Simulation summary

r2SCAN-D4//ωB97X-D3(BJ) run on gas-phase ion-pair formation e⁻ + SH(NMe2) → SH⁻ + NMe2⁺ (rearranged) + e⁻ (remark: not checked against measurements) finished: thermochemical threshold energy at 0 K = 6.05 eV
RPBE//r2SCAN+rVV10 run on otherwise clean AlAs(110), reaction PH2* → PH* + H* (decomposition of an adsorbed fragment; the group's H moves to a surface Al atom that is two bonds from its site, and its P atom bonds to a surface As atom that is three or more bonds from its site) at two bonded surface atoms (Al-PH2 and As-H), calculated in a cell of 1.36 square nanometers (remark: r2SCAN+rVV10 missed its lab check on barriers; a lower path may exist) finished: activation barrier = 1.69 eV, reverse barrier = 0.91 eV
ωB97M-V//ωB97X-D3(BJ) run on the gas-phase ligand exchange BBr3 + SiCl(CH3)3 → BBr2Cl + SiBr(CH3)3 (remark: not checked against measurements) finished: reaction enthalpy at 298 K = -8.1 kJ/mol, Gibbs energy of reaction at 100 °C and 1 bar = -11.4 kJ/mol, Gibbs energy of reaction at 200 °C and 1 bar = -12.3 kJ/mol, Gibbs energy of reaction at 300 °C and 1 bar = -13.2 kJ/mol, Gibbs energy of reaction at 400 °C and 1 bar = -14.1 kJ/mol
rev-vdW-DF2 run on TaCl5 on unpassivated, bare Cu(100), not dissociated, surface concentration 0.99E14 cm-2 finished: shortest bond from adsorbate Ta to surface Cu = 2.86 Å
rev-vdW-DF2 run on subsurface silicon occupying an interstitial position in Pt(111), 2.1 Si atoms/nm², lowest-energy site within 2.15 Å below the surface (remark: metastable, as a structure with a displaced host atom lies lower) finished: height of Si above the clean surface's top atoms = -0.64 Å, distance from Si to the nearest Pt = 2.27 Å, Bader charge of Si = 1.99 e
LAK ΔSCF on r2SCAN geometries run on amorphous Ga-Zn-O with Ga:Zn = 1:1, Ga atom (neighbours O at 1.81, 1.91, 1.92, 2.02 and 2.02 Å; nearest metal Zn at 2.82 Å), defect-free, melt-quenched sample 3 (remark: not checked against measurements; a learned potential made the glass) finished: core-level Ga 2p binding-energy shift (relative to its element's mean in the defect-free film) = -0.10 eV
r²SCAN run on amorphous In-Zn-O with In:Zn = 2:1, O atom (of a hydroxyl; neighbours Zn at 2.11 Å (which has 4 O), In at 2.35 Å (6 O), In at 2.44 Å (6 O); H at 0.972 Å; 0.97 Å from the defect) at interstitial H (charge +1; as a hydroxyl; nearest metals Zn at 2.4 Å, In at 2.8 Å, In at 2.8 Å, In at 2.9 Å and In at 3.2 Å) (remark: such values missed their lab check; a learned potential made the glass) finished: quadrupole coupling C_Q of ¹⁷O = -6.18 MHz, field-gradient asymmetry η = 0.22
HSE06 ΔSCF run on Si(001)/SiO2/Hf0.5Zr0.5O2 stack, Si atom (bonded to 3 O at 1.66 to 1.69 Å and 1 Zr at 3.09 Å; 1.4 Å from the defect's centre; 0.2 Å into the amorphous SiO2 from the SiO2/Hf0.5Zr0.5O2 interface nearest the channel's lower face) at an O vacancy (charge 0; 0.9 Å into the amorphous Hf0.5Zr0.5O2 from the SiO2/Hf0.5Zr0.5O2 interface nearest the channel's lower face) in a stack (remark: atoms' shifts narrowly missed their lab check; one small model of the interface; the frozen core made Si's shifts 12% too large in test molecules; includes this model's interface dipole) finished: core-level Si 2p binding-energy shift (relative to the mean line inside the Si without the defect) = 2.27 eV
r2SCAN with semicore states run on amorphous In-Ga-O with In:Ga = 1:5, O atom (bonded to 1 In and 2 Ga at 1.84 to 2.25 Å), defect-free, melt-quenched sample 5 (remark: such values missed their lab check; a learned potential made the glass) finished: quadrupole coupling C_Q of ¹⁷O = 5.74 MHz
ωB97X-D3(BJ) run on the gas-phase silylation SiH3N(CH3)2 + Si2Cl6 → SiH3SiCl3 + SiCl3N(CH3)2 finished: Si-N distance (reacting bond in the first reactant) = 1.72 Å, Si-N Mayer bond order (reacting bond in the first reactant) = 1.11, Hirshfeld charge on the Si in the first reactant = 0.34 e, Si-Si distance (reacting bond in the second reactant) = 2.31 Å, Si-Si Mayer bond order (reacting bond in the second reactant) = 0.90, Hirshfeld charge on the Si at the reaction site in the second reactant = 0.24 e
rev-vdW-DF2 run on reaction Si3H8* → SiH3SiH2* + SiH3* on Co/Si-terminated CoSi(100) precovered with 0.6 iPr-dad per nm², 1.56 nm² cell, iPr-dad: 1,4-diisopropyl-1,4-diazabutadiene finished: Si-Si distance in the transition state (breaking bond) = 3.52 Å, magnitude of the transition state's imaginary frequency (rigid slab) = 132 cm-1, net Bader charge on the adsorbate in the transition state = -0.01 e, zero-point correction to the forward barrier = -0.01 eV
RPBE//rev-vdW-DF2 run on reaction Rh(EtCp)(CO)2* → Rh(EtCp)(CO)* + CO* on Rh(111) precovered with 10.2 O per nm², 1.57 nm² of surface per periodic cell (remark: the reactant is unbound in this method, so this means little) finished: activation barrier from the adsorbed reactant = 0.24 eV
rev-vdW-DF2 run on clean Si(001)-2×1, band of the symmetric Ge-H stretch of GeH2 bonded to two Ge (one mode per cell) at the reacting site after the step Ge2H6(g) → Ge2H5* + H* (at the two atoms of one dimer (bare Si and bare Ge)), 2.4 nm² cell (remark: the product may have lower forms) finished: harmonic wavenumber = 2012 cm-1
PBEsol + non-self-consistent spin-orbit coupling on rescaled r2SCAN geometries run on Ta2Si (I4/mcm), free-standing 0.73 nm thick (110) film, 7 atomic layers, both faces Ta-terminated and cut 0.75 Å above the next Si layer, 300 K, current along [001] (remark: not checked against measurements) finished: ballistic conductance per width = 5.10 G₀/nm, ballistic conductance per cross-sectional area = 0.546 ×10¹⁵ S/m², ratio to the bulk's ballistic conductance per area = 1.68, ratio to the bulk's conductivity (at the same constant relaxation time) = 1.57
RPBE run on Ar at the coincidence interface of Cu(111) with β-Si3N4(0001), one solute atom per 0.50 nm², matched at 9:1 surface cells, rotated by 0°, Si3N4 strained by -0.3% and -0.3% (remark: not checked against measurements; an idealized interface, with no sites tried inside the Si3N4) finished: segregation energy from a substitutional site in bulk Cu (negative if bound) (most stable site) = -2.11 eV
HSE06 ΔSCF on r2SCAN+rVV10 geometries run on hydroxylated (0001) surface of α-Al2O3 with a bridging OH density of 15.3 nm⁻², F atom (in a molecule with no bond to the surface; bonded to Cl) of intact adsorbed ClF3, adsorption density 0.73 nm⁻² (remark: not checked against measurements; less sure, as electrons probably drifted into a level that the hole pulls down; a charge-transfer final state, so the main line may lie higher) finished: core-level F 1s binding-energy shift (relative to F bonded to Cl in gaseous ClF3, 1.61 Å from its heavy neighbour) = -5.13 eV